First-principles data

The (11-20) surface of Si2CGe (R3m) (5.3 Å film) was studied in PBE+D3 (remark: doubtful: it includes the strain energy of another functional's geometry), where its surface energy equals 1.35 J/m2.